DFT results

With r2SCAN, we obtain for ZnO in P6₃mc (WZ, [21̄1̄0] compression, other σ_ij = 0) an energy increase ΔE over the unstrained state at 12% compressive strain of 75.6 meV atom⁻¹. With r2SCAN, we obtain for VSi₂ in P6₂22 (C40, tension ∥ [21̄1̄0], all other σ_ij = 0) (remark: run without spin, though a magnetic state lies lower at the highest stress) a deformation energy ΔE at 15% strain in tension of 220.8 meV atom⁻¹, a deformation energy ΔE at 17.5% strain in tension of 279.0 meV atom⁻¹, a deformation energy ΔE at 20% strain in tension of 337.7 meV atom⁻¹ and a deformation energy ΔE at 22.5% strain in tension of 395.2 meV atom⁻¹. With r2SCAN, we obtain for an ordered alloy with Y on 1 of 16 Mo sites in Mo in Im3̄m (neutral Mo₁₅Y supercell, space group Pm-3m, uniaxial tension along [100], transverse stresses relaxed) a deformation energy ΔE at 1% strain in tension of 1.8 meV atom⁻¹, a deformation energy ΔE at 2.5% strain in tension of 10.8 meV atom⁻¹, a deformation energy ΔE at 5% strain in tension of 40.5 meV atom⁻¹, a deformation energy ΔE at 7.5% strain in tension of 84.8 meV atom⁻¹, a deformation energy ΔE at 10% strain in tension of 139.6 meV atom⁻¹ and a deformation energy ΔE at 12.5% strain in tension of 199.5 meV atom⁻¹. Calculations on InN in P6₃mc (wurtzite phase, under uniaxial tensile stress in the [0001] direction) with r2SCAN yield a deformation energy ΔE at 20% strain in tension of 306.0 meV atom⁻¹. Calculations on KTaO₃ in Pm3̄m (cubic perovskite, uniaxial tensile stress along [110], all other stress components zero) with r2SCAN (remark: run without spin, though a magnetic state lies lower at the highest stress; past the first instability in r2SCAN) yield a deformation energy ΔE at 1% strain in tension of 1.2 meV atom⁻¹, a deformation energy ΔE at 2.5% strain in tension of 7.3 meV atom⁻¹, a deformation energy ΔE at 5% strain in tension of 28.7 meV atom⁻¹, a deformation energy ΔE at 7.5% strain in tension of 63.1 meV atom⁻¹, a deformation energy ΔE at 10% strain in tension of 109.6 meV atom⁻¹ and a deformation energy ΔE at 12.5% strain in tension of 167.3 meV atom⁻¹. Calculations on CoAl in Pm-3m (in compression along [110], other stresses relaxed) with r2SCAN (remark: run without spin, though a magnetic state lies lower at the highest stress) yield an energy increase ΔE over the unstrained state at 0.8% compressive strain of 0.8 meV atom⁻¹, an energy increase ΔE over the unstrained state at 2% compressive strain of 5.2 meV atom⁻¹, an energy increase ΔE over the unstrained state at 4% compressive strain of 20.8 meV atom⁻¹, an energy increase ΔE over the unstrained state at 6% compressive strain of 46.7 meV atom⁻¹, an energy increase ΔE over the unstrained state at 8% compressive strain of 82.4 meV atom⁻¹ and an energy increase ΔE over the unstrained state at 10% compressive strain of 126.5 meV atom⁻¹. Calculations on In2O3 in Ia-3 (bixbyite-type structure, in shear on (011) along [1-11], other stresses relaxed) with r2SCAN yield an elastic strain energy per atom at a shear strain of 21% of 110.5 meV atom⁻¹, an elastic strain energy per atom at a shear strain of 24.5% of 146.0 meV atom⁻¹ and an elastic strain energy per atom at a shear strain of 28% of 181.4 meV atom⁻¹. With r2SCAN, we obtain for BAs in F4̄3m (pure shear stress on the (110) plane in the [11̄0] direction) an elastic strain energy per atom at a shear strain of 42% of 654.2 meV atom⁻¹, an elastic strain energy per atom at a shear strain of 45.5% of 738.8 meV atom⁻¹ and an elastic strain energy per atom at a shear strain of 49% of 822.8 meV atom⁻¹. Calculations on NbSi₂ in P6₂22 (C40, tension ∥ [0001], all other σ_ij = 0) with r2SCAN (remark: past the first instability in r2SCAN) yield a deformation energy ΔE at 17.5% strain in tension of 359.1 meV atom⁻¹, a deformation energy ΔE at 20% strain in tension of 438.2 meV atom⁻¹ and a deformation energy ΔE at 22.5% strain in tension of 516.4 meV atom⁻¹. With r2SCAN, we obtain for ZnSe in F4̄3m (pure shear stress on the (111) plane in the [112̄] direction) an elastic strain energy per atom at a shear strain of 42% of 178.7 meV atom⁻¹, an elastic strain energy per atom at a shear strain of 45.5% of 202.2 meV atom⁻¹, an elastic strain energy per atom at a shear strain of 49% of 226.2 meV atom⁻¹, an elastic strain energy per atom at a shear strain of 52.5% of 250.4 meV atom⁻¹, an elastic strain energy per atom at a shear strain of 56% of 274.3 meV atom⁻¹ and an elastic strain energy per atom at a shear strain of 59.5% of 297.3 meV atom⁻¹. With r2SCAN, we obtain for Cu in Fm3̄m (uniaxial deformation normal to the (100) planes, Poisson effect suppressed) (remark: past the first instability in r2SCAN) a deformation energy ΔE at 15% strain in tension of 124.4 meV atom⁻¹. With r2SCAN, we obtain for NbN in Fm3̄m (pure shear stress on the (110) plane in the [001] direction) (remark: in r2SCAN the structure is unstable, or nearly so, even before it's strained) an elastic strain energy per atom at a shear strain of 35% of 295.1 meV atom⁻¹, an elastic strain energy per atom at a shear strain of 38.5% of 382.4 meV atom⁻¹, an elastic strain energy per atom at a shear strain of 42% of 489.8 meV atom⁻¹, an elastic strain energy per atom at a shear strain of 45.5% of 619.6 meV atom⁻¹, an elastic strain energy per atom at a shear strain of 47.2% of 693.1 meV atom⁻¹ and an elastic strain energy per atom at a shear strain of 48.1% of 734.2 meV atom⁻¹. Calculations on CoSi in P2₁3 (B20 structure, shear plane (001), shear direction [010], other stress components held at zero) with r2SCAN yield an elastic strain energy per atom at a shear strain of 1.4% of 0.8 meV atom⁻¹, an elastic strain energy per atom at a shear strain of 3.5% of 5.3 meV atom⁻¹, an elastic strain energy per atom at a shear strain of 7% of 21.3 meV atom⁻¹, an elastic strain energy per atom at a shear strain of 10.5% of 46.7 meV atom⁻¹, an elastic strain energy per atom at a shear strain of 14% of 79.9 meV atom⁻¹ and an elastic strain energy per atom at a shear strain of 15.8% of 98.6 meV atom⁻¹.